Simulation summary

## bixbyite indium oxide (space group Ia3̄), Na interstitial, μi = μi(pure element) for every species
rev-vdW-DF2 with HSE06 band edges results
remark: a lower state may be missing; not checked against measurements
energy of defect formation with the Fermi level at the gap centre: -0.83 eV
energetically most favorable charge state, Fermi level halfway between VBM and CBM: 1 e

## alpha-Ga2O3 (space group R-3c), Cl on O's site, with the pure elements as reservoirs
r2SCAN with HSE06 band edges results
remark: not converged with the cell's size; not checked against measurements
energy of defect formation with the Fermi level at the gap centre: 3.13 eV
energetically most favorable charge state, Fermi level halfway between VBM and CBM: 1 e

## 3R-MoS2 (space group R3m), Sb on Mo's site, with the pure elements as reservoirs
r2SCAN+rVV10 with HSE06 band edges results
remark: not checked against measurements
energy of defect formation with the Fermi level at the gap centre: 5.36 eV
energetically most favorable charge state, Fermi level halfway between VBM and CBM: -1 e

## zinc-blende ZnS, Sb-on-S substitution, μi = μi(pure element) for every species
rev-vdW-DF2 with HSE06 band edges results
remark: not checked against measurements
energy of defect formation with the Fermi level at the gap centre: 3.42 eV
energetically most favorable charge state, Fermi level halfway between VBM and CBM: -1 e

## zinc-blende indium antimonide, Mg interstitial, μi = μi(pure element) for every species
r2SCAN+rVV10 with HSE06 band edges results
remark: an unsure finite-size correction; a lower state may be missing; not checked against measurements
energy of defect formation with the Fermi level at the gap centre: -0.01 eV
energetically most favorable charge state, Fermi level halfway between VBM and CBM: 2 e

## HfSiO4 (space group I41/amd), As on O's site, with the pure elements as reservoirs
DFT-HSE06 results
remark: not checked against measurements
energy of defect formation with the Fermi level at the gap centre: 9.88 eV
energetically most favorable charge state, Fermi level halfway between VBM and CBM: 0.00 e
formation energy in the +3 charge state with the Fermi level at the valence band maximum: 0.89 eV
formation energy in the +1 charge state with the Fermi level at the valence band maximum: 6.47 eV
formation energy in the 0 charge state with the Fermi level at the valence band maximum: 9.88 eV
formation energy in the -1 charge state with the Fermi level at the valence band maximum: 14.18 eV

## α-germanium telluride, Cu-on-Ge substitution, μi = μi(pure element) for every species
DFT-HSE06 results
remark: not checked against measurements
energy of defect formation with the Fermi level at the gap centre: -0.44 eV
energetically most favorable charge state, Fermi level halfway between VBM and CBM: -1 e
formation energy in the -1 charge state with the Fermi level at the valence band maximum: -0.07 eV

## w-aluminum nitride, In-on-Al substitution, μi = μi(pure element) for every species
r2SCAN with HSE06 band edges results
remark: not checked against measurements
energy of defect formation with the Fermi level at the gap centre: 3.70 eV
energetically most favorable charge state, Fermi level halfway between VBM and CBM: 0.00 e

## YAl3N4 (space group Cm), Cl on N's site, an ordered alloy, on the 2a site with 4 Al neighbours at a mean 2.02 Å, with the pure elements as reservoirs
r2SCAN with HSE06 band edges results
remark: a lower state may be missing; not converged with the cell's size; not checked against measurements
energy of defect formation with the Fermi level at the gap centre: -0.73 eV
energetically most favorable charge state, Fermi level halfway between VBM and CBM: 2 e

## tetragonal hafnium oxide, B-on-O substitution, μi = μi(pure element) for every species
DFT-HSE06 results
remark: an unsure finite-size correction; not checked against measurements
energy of defect formation with the Fermi level at the gap centre: 1.22 eV
energetically most favorable charge state, Fermi level halfway between VBM and CBM: 5 e
formation energy in the +5 charge state with the Fermi level at the valence band maximum: -14.56 eV

## wurtzite ZnO (space group P63mc), interstitial Ar, with the pure elements as reservoirs
rev-vdW-DF2 with HSE06 band edges results
remark: a lower state may be missing; not checked against measurements
energy of defect formation with the Fermi level at the gap centre: 5.21 eV
energetically most favorable charge state, Fermi level halfway between VBM and CBM: 0.00 e

## zinc-blende Ge₀.₅Si₀.₅, Be-on-Si substitution, μi = μi(pure element) for every species
rev-vdW-DF2 with HSE06 band edges results
remark: not checked against measurements
energy of defect formation with the Fermi level at the gap centre: 0.65 eV
energetically most favorable charge state, Fermi level halfway between VBM and CBM: -2 e

## tetragonal PbTiO3 (space group P4mm), C on Pb's site, with the pure elements as reservoirs
DFT-HSE06 results
remark: not checked against measurements
energy of defect formation with the Fermi level at the gap centre: 2.13 eV
energetically most favorable charge state, Fermi level halfway between VBM and CBM: 2 e
formation energy in the +2 charge state with the Fermi level at the valence band maximum: -1.02 eV

## rutile (titanium dioxide), Au-on-Ti substitution, μi = μi(pure element) for every species
DFT-HSE06 results
remark: a hybrid suits this metal reservoir poorly; not checked against measurements
energy of defect formation with the Fermi level at the gap centre: 11.27 eV
energetically most favorable charge state, Fermi level halfway between VBM and CBM: -1 e
formation energy in the +1 charge state with the Fermi level at the valence band maximum: 9.73 eV
formation energy in the -1 charge state with the Fermi level at the valence band maximum: 12.97 eV
formation energy in the -2 charge state with the Fermi level at the valence band maximum: 15.28 eV
formation energy in the -3 charge state with the Fermi level at the valence band maximum: 17.84 eV

## CuAu-I Ga₀.₅Al₀.₅As, Sb-on-Ga substitution, ordered alloy, chemical potentials referenced to the elemental phases
rev-vdW-DF2 with HSE06 band edges results
remark: not checked against measurements
energy of defect formation with the Fermi level at the gap centre: 2.32 eV
energetically most favorable charge state, Fermi level halfway between VBM and CBM: 1 e

## trigonal tellurium (space group P3₁21), Ru interstitial, μi = μi(pure element) for every species
rev-vdW-DF2 with HSE06 band edges results
remark: an unsure finite-size correction; a lower state may be missing; not checked against measurements
energy of defect formation with the Fermi level at the gap centre: 1.36 eV
energetically most favorable charge state, Fermi level halfway between VBM and CBM: 0.00 e

## ordered GeSe₀.₇₅S₀.₂₅ (space group P1̄), Al-on-Ge substitution, chemically ordered alloy, 2i position bonded to 1 sulfur and 2 selenium atoms at 2.53 Å on average, referenced to the pure elemental phases
r2SCAN+rVV10 with HSE06 band edges results
remark: not checked against measurements
energy of defect formation with the Fermi level at the gap centre: -0.37 eV
energetically most favorable charge state, Fermi level halfway between VBM and CBM: 0.00 e

## ordered Hf₀.₅Zr₀.₅O₂ (space group P1̄), Ga-on-Hf substitution, ordered alloy, chemical potentials referenced to the elemental phases
rev-vdW-DF2 with HSE06 band edges results
remark: not checked against measurements
energy of defect formation with the Fermi level at the gap centre: 6.12 eV
energetically most favorable charge state, Fermi level halfway between VBM and CBM: -1 e

## wurtzite GaN (space group P63mc), interstitial Cu, with the pure elements as reservoirs
r2SCAN with HSE06 band edges results
remark: a lower state may be missing; not checked against measurements
energy of defect formation with the Fermi level at the gap centre: 4.03 eV
energetically most favorable charge state, Fermi level halfway between VBM and CBM: 1 e

## indium gallium zinc oxide (space group R3m), Rh-on-In substitution, μi = μi(pure element) for every species
DFT-HSE06 results
remark: a hybrid suits this metal reservoir poorly; not checked against measurements
energy of defect formation with the Fermi level at the gap centre: 1.87 eV
energetically most favorable charge state, Fermi level halfway between VBM and CBM: 0.00 e
formation energy in the +2 charge state with the Fermi level at the valence band maximum: 0.59 eV
formation energy in the +1 charge state with the Fermi level at the valence band maximum: 0.72 eV
formation energy in the 0 charge state with the Fermi level at the valence band maximum: 1.87 eV

## ceria (CeO₂) (space group Fm3̄m), Si interstitial, μi = μi(pure element) for every species
rev-vdW-DF2 with HSE06 band edges results
remark: a lower state may be missing; an unsure finite-size correction; not checked against measurements
energy of defect formation with the Fermi level at the gap centre: -1.59 eV
energetically most favorable charge state, Fermi level halfway between VBM and CBM: 4 e

## monoclinic arsenic telluride, Zn interstitial, μi = μi(pure element) for every species
rev-vdW-DF2 with HSE06 band edges results
remark: a lower state may be missing; not checked against measurements
energy of defect formation with the Fermi level at the gap centre: 0.12 eV
energetically most favorable charge state, Fermi level halfway between VBM and CBM: 0.00 e

## cuprous oxide (space group Pn3̄m), Zn-on-Cu substitution, μi = μi(pure element) for every species
r2SCAN with HSE06 band edges results
remark: not checked against measurements
energy of defect formation with the Fermi level at the gap centre: -0.03 eV
energetically most favorable charge state, Fermi level halfway between VBM and CBM: 1 e

## zinc-blende GaSb (space group F-43m), Fe on Ga's site, with the pure elements as reservoirs
r2SCAN+rVV10 with HSE06 band edges results
remark: an unsure finite-size correction; not checked against measurements
energy of defect formation with the Fermi level at the gap centre: 1.59 eV
energetically most favorable charge state, Fermi level halfway between VBM and CBM: -1 e

## PZT 50/50 (space group R3m), Ta-on-Zr substitution, μi = μi(pure element) for every species
rev-vdW-DF2 with HSE06 band edges results
remark: not checked against measurements
energy of defect formation with the Fermi level at the gap centre: 0.68 eV
energetically most favorable charge state, Fermi level halfway between VBM and CBM: 1 e

## quartz (silica) (space group P3₂21), Re-on-Si substitution, μi = μi(pure element) for every species
DFT-HSE06 results
remark: a hybrid suits this metal reservoir poorly; not checked against measurements
energy of defect formation with the Fermi level at the gap centre: 7.75 eV
energetically most favorable charge state, Fermi level halfway between VBM and CBM: 0.00 e
formation energy in the +2 charge state with the Fermi level at the valence band maximum: 2.32 eV
formation energy in the +1 charge state with the Fermi level at the valence band maximum: 3.88 eV
formation energy in the 0 charge state with the Fermi level at the valence band maximum: 7.75 eV
formation energy in the -1 charge state with the Fermi level at the valence band maximum: 13.59 eV

## 4H-silicon carbide, Au-on-Si substitution, Wyckoff site 2b, CN = 4 (C), d_avg = 1.89 Å, elemental reservoirs
DFT-HSE06 results
remark: not checked against measurements
energy of defect formation with the Fermi level at the gap centre: 6.83 eV
energetically most favorable charge state, Fermi level halfway between VBM and CBM: -1 e
formation energy in the +2 charge state with the Fermi level at the valence band maximum: 6.34 eV
formation energy in the +1 charge state with the Fermi level at the valence band maximum: 6.37 eV
formation energy in the 0 charge state with the Fermi level at the valence band maximum: 6.87 eV
formation energy in the -1 charge state with the Fermi level at the valence band maximum: 8.40 eV

## 2H-tungsten diselenide, Ni-on-W substitution, μi = μi(pure element) for every species
r2SCAN+rVV10 with HSE06 band edges results
remark: not checked against measurements
energy of defect formation with the Fermi level at the gap centre: 3.42 eV
energetically most favorable charge state, Fermi level halfway between VBM and CBM: -1 e

## tellurantimony (antimony telluride), Si interstitial, μi = μi(pure element) for every species
r2SCAN+rVV10 with HSE06 band edges results
remark: an unsure finite-size correction; a lower state may be missing; not checked against measurements
energy of defect formation with the Fermi level at the gap centre: 1.62 eV
energetically most favorable charge state, Fermi level halfway between VBM and CBM: 2 e

## β-silicon nitride, Nb-on-Si substitution, μi = μi(pure element) for every species
rev-vdW-DF2 with HSE06 band edges results
remark: not checked against measurements
energy of defect formation with the Fermi level at the gap centre: 3.05 eV
energetically most favorable charge state, Fermi level halfway between VBM and CBM: 0.00 e

## ordered Sc₀.₁₂₅Al₀.₈₇₅N (space group Cm), P-on-N substitution, ordered compound, not a random alloy, Wyckoff site 2a, 4 × Al at d_avg = 1.94 Å, Δμi = 0 for every element i (relative to the pure element)
r2SCAN with HSE06 band edges results
remark: not checked against measurements
energy of defect formation with the Fermi level at the gap centre: 3.15 eV
energetically most favorable charge state, Fermi level halfway between VBM and CBM: 0.00 e

## rock-salt magnesium oxide, C-on-O substitution, μi = μi(pure element) for every species
DFT-HSE06 results
remark: not checked against measurements
energy of defect formation with the Fermi level at the gap centre: 10.01 eV
energetically most favorable charge state, Fermi level halfway between VBM and CBM: 0.00 e
formation energy in the +4 charge state with the Fermi level at the valence band maximum: 2.17 eV
formation energy in the +1 charge state with the Fermi level at the valence band maximum: 7.56 eV
formation energy in the 0 charge state with the Fermi level at the valence band maximum: 10.01 eV
formation energy in the -1 charge state with the Fermi level at the valence band maximum: 13.73 eV